| formula | system | theory | remark | result |
|---|---|---|---|---|
| amorphous TiO$_2$ with 4.1×10¹⁴ OH/cm² | reaction [C5H7O2]* + TiCl4 → Cl* + [C5H7O2]TiCl3* at a full inhibitor layer of acetylacetone (enol) (bound by Hacac + OH* → C5H7O2* + H2O; 2.0 per nm²), less one molecule per cell,, A = 1.46 nm², P = 10 Pa | transition-state theory on rev-vdW-DF2//r2SCAN+rVV10 | not checked against measurements; from a constrained structure, not a true saddle; one patch of a glass that a learned potential made; the product can fall back, so it assumes a further step that takes 1 s; with estimated vibrations | log10 of net reaction events per site per second at 150 °C, disregarding competing reactions -11.0; log10 of net reaction events per site per second at 250 °C, disregarding competing reactions -11.5; log10 of net reaction events per site per second at 350 °C, disregarding competing reactions -11.8 |
| methylated amorphous SiO$_2$ with 2.8 Si-CH$_3$/nm² and 1.4 OH/nm² (model of SiOCH) | bis(hexafluoroacetylacetonato)copper adsorbed on a full inhibitor layer of (dimethylamino)trimethylsilane (bound by SiMe3(NMe2) + H* → SiC3H9* + C2H7N; 0.7 per nm²), lateral cell area: 1.45 nm² | optB88-vdW//r2SCAN+rVV10 | not checked against measurements; crowded by its periodic images; one patch of a glass that a learned potential made; the slab may have a lower form | E$_{ads}$ of the molecule (negative = bound) -1.35 eV |
| amorphous HfO$_2$ with 6.7×10¹⁴ OH/cm² | reaction imidazole* → imidazole at a full inhibitor layer of imidazole (bound by imidazole + OH* → C3H3N2* + H2O; 3.3 per nm²), lateral cell area: 1.19 nm² | rev-vdW-DF2//r2SCAN+rVV10 | r2SCAN+rVV10 missed its lab check on layers' densities and losses; one patch of a glass that a learned potential made | reaction energy including product desorption 1.71 eV |
| amorphous MoO3 with 4.1 OH per nm² (a model of molybdenum's native oxide), carrying the product of O-H* + Ru(EtCp)(dmpd) → O-Ru(EtCp)* + Hdmpd | reaction Ru(EtCp)* + H2 → RuH(EtCp)* + H* (with that H on an atom that held the fragment), lateral cell area: 1.46 nm² | HSE06-D3(BJ)//r2SCAN+rVV10 | not checked against measurements; one patch of a glass that a learned potential made; the precursor's own reaction is doubtful | final-state energy with products adsorbed, relative to reactants at infinite separation -0.72 eV |
| clean TiN(100) | reaction [CH3O]* + Mo(cht)(CO)3 → [CH3O]Mo(cht)(CO)2* + CO (Mo(cht)(CO)3 = tricarbonyl(cycloheptatriene)molybdenum) at a full inhibitor layer of trimethoxy(propyl)silane (bound by Si(nPr)(OMe)3 → SiC5H13O2* + CH3O*; 1.7 per nm²), less one molecule per cell,, A = 1.78 nm², P = 10 Pa | transition-state theory on r2SCAN+rVV10 | not checked against measurements; a spectator ligand has slipped on or left its metal; the separated products may be too high; with estimated vibrations | activation energy from the local Arrhenius slope for gaseous product desorption at 250 °C 1.05 eV; log10 of the attempt frequency for desorption of the volatile product in s⁻¹ at 250 °C 16.9; common logarithm of k$_{des}$ in s⁻¹ for the volatile product at 250 °C 6.8 |
| clean TiC(100) | Mo(CO)6 adsorbed, lateral cell area: 1.21 nm² | transition-state theory on r2SCAN+rVV10 | not checked against measurements | Arrhenius activation energy for molecular desorption (250 °C) 1.44 eV; base-10 logarithm of the Arrhenius A factor for non-dissociative desorption in s⁻¹ at 250 °C 20.1; decadic logarithm of the molecular desorption rate constant in s⁻¹ at 150 °C 2.9; decadic logarithm of the molecular desorption rate constant in s⁻¹ at 250 °C 6.2; decadic logarithm of the molecular desorption rate constant in s⁻¹ at 350 °C 8.4; decadic logarithm of the molecular desorption rate constant in s⁻¹ at 450 °C 10.0 |
| bare W(110) surface | reaction [C3H2N2]H* + HfCl4 → [C3H2N2]HfCl3* + HCl at a full inhibitor layer of imidazole (bound by imidazole → C3H3N2* + ½ H2; 6.1 per nm²), lateral cell area: 1.48 nm² | optB88-vdW//r2SCAN+rVV10 | not checked against measurements | transition-state energy relative to the separated reactants 1.17 eV; E$_{TS}$ − E$_{IS}$, with the adsorbed state as initial state (IS) 2.30 eV; final-state energy with products adsorbed, relative to reactants at infinite separation 0.95 eV; energy of the separated products relative to the separated reactants 1.26 eV |
| bare Ru(0001) surface | (cyclopentadienyl)tris(dimethylamido)hafnium adsorbed on a full inhibitor layer of octylphosphonic acid (bound by OctPO3H2 → PC8H18O3* + ½ H2; 5.7 per nm²), less one molecule per cell,, A = 1.57 nm², P = 10 Pa | transition-state theory on r2SCAN+rVV10 | not checked against measurements; the reference layer relaxed to a lower form; with estimated vibrations | common logarithm of the fraction of sites occupied by the intact molecule at equilibrium at 250 °C, disregarding reactions -9.0 |
| bare Co(0001) | dicarbonyl(cyclopentadienyl)cobalt adsorbed on a full inhibitor layer of (dimethylamino)trimethylsilane (bound by SiMe3(NMe2) → SiC5H14N* + ½ H2; 2.0 per nm²), less one molecule per cell,, 1.47 nm² cell | rev-vdW-DF2//r2SCAN+rVV10 | not checked against measurements | E$_{ads}$ of the molecule (negative = bound) -2.72 eV |
| bare Mo(110) surface | reaction MoF6 → MoF5* + F* at a full inhibitor layer of 3-hexyne (bound by hexyne → C6H9* + ½ H2; 3.3 per nm²), A = 1.54 nm², P = 10 Pa | transition-state theory on optB88-vdW//r2SCAN+rVV10 | not checked against measurements; from a constrained structure, not a true saddle; the rate leaves out the wait in a deeper state, so may be far too fast; the top may be a constrained point on the way into the layer; with estimated vibrations | log10 of the back-reaction rate constant in s⁻¹ at 400 °C 2.7 |
| amorphous Al$_2$O$_3$ surface with 7.2 F atoms per nm² | tetrakis(ethylmethylamido)hafnium adsorbed, lateral cell area: 2.22 nm² | transition-state theory on r2SCAN+rVV10 | not checked against measurements; includes a rearrangement of the surface; one patch of a glass that a learned potential made; the slab has a lower form | Arrhenius activation energy for molecular desorption (250 °C) 2.91 eV; base-10 logarithm of the Arrhenius A factor for non-dissociative desorption in s⁻¹ at 250 °C 24.3; decadic logarithm of the molecular desorption rate constant in s⁻¹ at 150 °C -10.4; decadic logarithm of the molecular desorption rate constant in s⁻¹ at 250 °C -3.7; decadic logarithm of the molecular desorption rate constant in s⁻¹ at 350 °C 0.8; decadic logarithm of the molecular desorption rate constant in s⁻¹ at 450 °C 4.0 |
| hydroxylated monoclinic ZrO2(-111), with 4.5 bridging OH per nm² | reaction O-H* + Ru(EtCp)(dmpd) → O-Ru(dmpd)* + EtCpH (Ru(EtCp)(dmpd) = (2,4-dimethylpentadienyl)(ethylcyclopentadienyl)ruthenium), 1.33 nm² cell | HSE06-D3(BJ)//r2SCAN+rVV10 | r2SCAN+rVV10 missed its lab check on barriers; crowded by its periodic images | E$_{TS}$ − E$_{IS}$, with the adsorbed state as initial state (IS) 1.89 eV; transition-state energy relative to the separated reactants 0.64 eV |
| θ-TaN(0001) with a complete NH layer occupying the sites of the next N layer | reaction N-H* + Ru(EtCp)2 → N-Ru(EtCp)* + EtCpH (Ru(EtCp)2 = bis(ethylcyclopentadienyl)ruthenium), lateral cell area: 0.89 nm² | RPBE//r2SCAN+rVV10 | r2SCAN+rVV10 missed its lab check on barriers; a structure isn't fully relaxed; crowded by its periodic images; its electronic state is in doubt | E$_{TS}$ − E$_{IS}$, with the adsorbed state as initial state (IS) 4.10 eV; transition-state energy relative to the separated reactants 4.59 eV |
| bare Cu(111) surface | (1-ethyl-1,4-cyclohexadiene)(ethylbenzene)ruthenium adsorbed on a full inhibitor layer of acetylacetone (enol) (bound by Hacac → C5H7O2* + ½ H2; 2.7 per nm²), less one molecule per cell,, lateral cell area: 1.48 nm² | r2SCAN+rVV10 | the inhibitors move aside, over an unknown barrier | shortest carbon–copper distance, from the molecule to the surface 2.71 Å; height of the precursor's Ru relative to the undisturbed layer's topmost non-H atom 1.0 Å; sum of the Bader net atomic charges over the adsorbed molecule -0.01 e |
| amorphous Ta$_2$O$_5$ (4.7 OH/nm²) after O-H* + RuCp2 → O-Ru(C$_5$H$_5$)* + CpH | reaction Ru(C5H5)* + H2 → RuH* + CpH, lateral cell area: 1.27 nm² | HSE06-D3(BJ)//r2SCAN+rVV10 | not checked against measurements; from a constrained structure, not a true saddle; one patch of a glass that a learned potential made; the reference surface relaxed to a lower form; the slab has a lower form | transition-state energy relative to the separated reactants 0.29 eV |
| disordered RuO$_2$ on Ru(0001) with an OH density of 3.8 nm⁻² (ruthenium native-oxide model) | reaction O-H* + CoCp2 → O-Co(C5H5)* + CpH (CoCp2 = bis(cyclopentadienyl)cobalt), lateral cell area: 1.57 nm² | optB88-vdW//r2SCAN+rVV10 | not checked against measurements; its electronic state is in doubt; one patch of a glass that a learned potential made | final-state energy with products adsorbed, relative to reactants at infinite separation -0.70 eV; energy of the separated products relative to the separated reactants 0.75 eV; E(separated products) − E(separated reactants), with the surface annealed -0.22 eV; energy of desorption of the volatile product 1.45 eV |